Computed values

Crystal & System & Functional & Remark & ¹⁷O quadrupolar coupling constant C_Q [MHz] \\
\hline
amorphous InGaZnO4 generated with a cooling rate of 3 K/ps & O atom (bonded to 2 In and 1 Zn; 3.35 Å from the defect) at an O vacancy (charge +2; the missing O was bonded to 1 In, 1 Ga and 2 Zn; nearest metals Zn at 2.2 Å, In at 2.5 Å, Ga at 2.7 Å, Zn at 3.0 Å and In at 3.5 Å) & HSE06 on r2SCAN geometries & such values missed their lab check; a learned potential made the glass; includes a lasting rearrangement of the glass & 6.53 \\